revTPSS gives SnMg4GeSi2N8 [P1, #1] (remark: doubtful) a harmonic average of the effective mass of holes over crystal directions of 1.968 m₀.